Simulation summary

H interstitial defect in the vicinity of the orthorhombic HfO2(100)/a-Al2O3 interface, z = 3.5 Å into a-Al2O3 (z = 0 at interface 1), nearest bonded atoms 1 O at q = +1 and 2 Al at q = -1 by TASK (remark: one site in one model; shallow levels aren't counted; its depth differs with its charge) → lowest-formation-energy charge state at the VBM of orthorhombic HfO2 1 e, stable charge state (EF at CBM of orthorhombic HfO2) -1 e
O vacancy near the o-HfO2(100)/a-SiO2 interface, distance to interface 2 = 5.9 Å, in a-SiO2, Si coordination number 2 by HISS (remark: one site in one model; shallow levels aren't counted) → lowest-formation-energy charge state at the VBM of orthorhombic HfO2 2 e, stable charge state (EF at CBM of orthorhombic HfO2) 0.00 e